[GGA-PBEsol] InGa2BSb4 in R3m: density of states within about 0.2 eV of the Fermi level = 0.083 states/eV per atom, shear modulus (Hill average) = 29.22 GPa, Young's modulus (Hill average) = 74.47 GPa, elastic constant C11 = 91.97 GPa, elastic constant C12 = 34.96 GPa, elastic constant C13 = 30.58 GPa
[r²SCAN+rVV10] Cr6InSi in Pm-3, +2% biaxial strain in the (001) plane, other dimensions held: density of states within about 0.2 eV of the Fermi level = 0.691 states/eV per atom
[WC] ZrNi2Sb2 in No. 139: density of states within about 0.2 eV of the Fermi level = 0.601 states/eV per atom
[HSE] Ti3V3C4 in No. 156: density of states within about 0.2 eV of the Fermi level = 0.293 states/eV per atom, spin polarisation near the Fermi level = 15.35 %, largest spin moment on one atom = 0.949 μB